First-principles data

TMS-functionalized α-cristobalite SiO2(101) with 2.4 O-TMS and 2.4 OH per nm², surface Si atom (bonded to O and 2 C, and to O of the adsorbate; 1.4 Å below the adsorbate-free surface's top heavy atom) beside reacted CF3COOH (turned into C3H4F3O2 (with CH3 from the slab, on Si)), coverage 0.61 per nm² / HSE06 ΔSCF on r2SCAN+rVV10 geometries (remark: its lab check passed, but had no case like this; one of several forms of this termination; other products may be lower) / core-level Si 2p3/2 binding energy (from the vacuum level of the adsorbate-free surface, calibrated to one measured line) 106.50 eV / core-level Si 2p3/2 binding-energy shift (relative to the substrate's own line) -1.37 eV
clean Si(100)-p(2×2) with buckled dimers, surface Si atom (bonded to 3 Si, and to Cl of the adsorbate; 0.5 Å below the adsorbate-free surface's top heavy atom) beside intact adsorbed SiMe3Cl, coverage 0.85 per nm² / HSE06 ΔSCF on r2SCAN+rVV10 geometries (remark: its lab check passed, but had no case like this; at best metastable, as a reacted form is lower) / core-level Si 2p3/2 binding energy (from the vacuum level of the adsorbate-free surface, calibrated to one measured line) 105.21 eV / core-level Si 2p3/2 binding-energy shift (relative to the substrate's own line) 0.91 eV
(111)-oriented CoSi2 with a bare surface ending in the atomic planes Si, Co, Si, surface Si atom (bonded to 3 Co and 2 Si, and to N of the adsorbate; level with the adsorbate-free surface's top heavy atom; one of 2 alike) beside intact adsorbed NO, coverage 0.91 per nm² / r2SCAN ΔSCF on r2SCAN+rVV10 geometries (remark: its lab check passed, but had no case like this) / core-level Si 2p3/2 binding energy (from the Fermi level, calibrated to one measured line) 99.47 eV / core-level Si 2p3/2 binding-energy shift (relative to the substrate's own line) 0.08 eV / initial-state part of the Si 2p3/2 shift (relative to the substrate's own line) 0.18 eV / final-state (screening) part of the Si 2p3/2 shift (relative to the substrate's own line) -0.10 eV
bare NiSi(010), in the setting Pnma, whose b is the shortest axis, surface Si atom (bonded to 4 Ni and Si, and to Si of the adsorbate; 0.1 Å above the adsorbate-free surface's top heavy atom) beside intact adsorbed SiHCl3, coverage 0.89 per nm² / r2SCAN ΔSCF on r2SCAN+rVV10 geometries (remark: its lab check passed, but had no case like this; the thin slab distorts; the surface is metastable, as it has a lower form; at best metastable, as a reacted form is lower) / core-level Si 2p3/2 binding energy (from the Fermi level, calibrated to one measured line) 99.18 eV / core-level Si 2p3/2 binding-energy shift (relative to the substrate's own line) -0.38 eV / initial-state part of the Si 2p3/2 shift (relative to the substrate's own line) -0.40 eV / final-state (screening) part of the Si 2p3/2 shift (relative to the substrate's own line) 0.02 eV